Calculated properties

At the r²SCAN on r²SCAN+rVV10 geometries level, a surface O atom (bonded to Si, and to O of the adsorbate; 1.5 Å below the adsorbate-free surface's top heavy atom) beside adsorbed atomic O on amorphous SiO2 with 4.1 Si-CH3 per nm² (coverage 0.69 per nm²) (remark: one small patch, and a learned potential made the glass; at best metastable, as a reacted form is lower; a bond of the surface opens) shows a Bader charge of O (ground state) of -0.82 e.